We ran SevenNet-l3i5 (machine-learned potential) on neutral antisite Pt on the Mn sublattice in MnPtPd2 in P4/mmm (pure-element reservoirs, 32-atom supercell) and found that its energy of formation is 1.4 eV. When In replacing Sn in Cu3Sn2Bi in P6_3/mmc (1/12 substitution) is calculated with r2SCAN+SOC, the electronic density of states near the Fermi level (within about 0.4 eV) is 0.376 states/eV per atom.